Calculated properties

At the r2SCAN+rVV10 level, Hf2O3Te (Pcca) shows a density of 9.72 g/cm³, an energy above competing phases of 62 meV/atom and a cohesive energy of 7.15 eV/atom. According to r²SCAN, BaPtAu4 (P6/mmm) has a volume of 21.6 Å³/atom. At the r²SCAN level, intermetallic ScTc (Pm-3m, #221) shows a bulk modulus of 129 GPa. According to r²SCAN, indium aluminum selenide (InAlSe2) (C2/c, #15) has a bulk modulus of 19 GPa. According to r²SCAN, TiCs2GeO5 (R3, #146) has a magnetic moment of 0.00 μB/atom. At the r2SCAN+U level, nickel vanadium oxide (NiVO4) (Cmcm, #63) shows a density of 4.30 g/cm³. According to the study of doping limits (r2SCAN+rVV10, against HSE06's band edges), sodium lithium niobium telluride (NaLiNb2Te4) (Pnnm, #58) has a n-type doping limit below the conduction-band bottom of 1.12 eV and a p-type doping limit above the valence-band top of -0.89 eV. At the r²SCAN level, LiCuSb (F-43m) shows a magnetic moment of 0.00 μB/atom.